{"formula": "Se4 Ta1 W1", "sg": "P-3m1, trigonal", "xc": "r2SCAN+D3(BJ)", "mean density of states in a window of roughly ±0.4 eV centred on EF [states/eV per atom]": 0.338}
{"formula": "Mo1 N3 Nb2", "sg": "P-6m2, hexagonal", "case": "uniaxially strained by +3% along [1-100]", "xc": "r2SCAN", "mean density of states in a window of roughly ±0.4 eV centred on EF [states/eV per atom]": 0.362, "strain-induced change in total energy [meV per atom]": 13.81, "uniaxial stress (+ tensile, − compressive) [GPa]": 13.66}
{"formula": "Mo1 Re1 S3 Se1", "sg": "Pmm2, orthorhombic", "xc": "optB88-vdW", "mean density of states in a window of roughly ±0.4 eV centred on EF [states/eV per atom]": 0.443}
{"formula": "ordered Sn0.5Ge0.5Se2", "sg": "P2_1/c, monoclinic", "xc": "PW91", "remark": "doubtful", "mean density of states in a window of roughly ±0.4 eV centred on EF [states/eV per atom]": 0.212}
{"formula": "Ag3 Cu1 In8", "sg": "C222, orthorhombic", "xc": "PBE+D3(BJ)", "remark": "doubtful", "mean density of states in a window of roughly ±0.4 eV centred on EF [states/eV per atom]": 0.312}
{"formula": "RuCoCu4Al6", "sg": "P2/m", "xc": "LDA", "mean density of states in a window of roughly ±0.4 eV centred on EF [states/eV per atom]": 0.432}
{"formula": "Co1 Fe3 Ni5 Pt3", "sg": "Pmm2, orthorhombic", "xc": "RPBE", "mean density of states in a window of roughly ±0.4 eV centred on EF [states/eV per atom]": 0.806, "near-EF spin polarization [%]": -54.57, "largest on-site spin moment [Bohr magnetons]": 3.100}
{"formula": "C2 Ta1 Ti1", "sg": "P2/m, monoclinic", "xc": "PBEsol", "mean density of states in a window of roughly ±0.4 eV centred on EF [states/eV per atom]": 0.294}
{"formula": "Co2 Ni1 Ru1 Si8", "sg": "Cmmm, orthorhombic", "case": "-2% equibiaxial strain in (001)", "xc": "LDA", "mean density of states in a window of roughly ±0.4 eV centred on EF [states/eV per atom]": 0.322}
{"formula": "Co1 Ni2 Pd1 Si8", "sg": "Cm, monoclinic", "xc": "LDA", "mean density of states in a window of roughly ±0.4 eV centred on EF [states/eV per atom]": 0.223}
{"formula": "Nb1 O8 Ta1 Zr2", "sg": "P-4m2, tetragonal", "xc": "LAK", "remark": "doubtful", "mean density of states in a window of roughly ±0.4 eV centred on EF [states/eV per atom]": 0.521}
{"formula": "F2 Li1", "case": "nanosheet", "xc": "PBE", "remark": "doubtful", "mean density of states in a window of roughly ±0.4 eV centred on EF [states/eV per atom]": 1.316}
{"formula": "Al1 In2 N1 Sb2", "sg": "C2/m, monoclinic", "xc": "r2SCAN", "mean density of states in a window of roughly ±0.4 eV centred on EF [states/eV per atom]": 0.319}
{"formula": "C3 Si2 Ta1", "sg": "P3m1, trigonal", "xc": "r2SCAN", "mean density of states in a window of roughly ±0.4 eV centred on EF [states/eV per atom]": 0.179}
{"formula": "Al3 Ca3 La1 O12 Ta1", "sg": "Amm2, orthorhombic", "case": "fixed Sr3LaTaAl3O12 cell", "xc": "PW91", "mean density of states in a window of roughly ±0.4 eV centred on EF [states/eV per atom]": 0.247}
{"formula": "Al2 C4 Hf3 W3", "sg": "P-3m1, trigonal", "xc": "LDA", "mean density of states in a window of roughly ±0.4 eV centred on EF [states/eV per atom]": 0.369}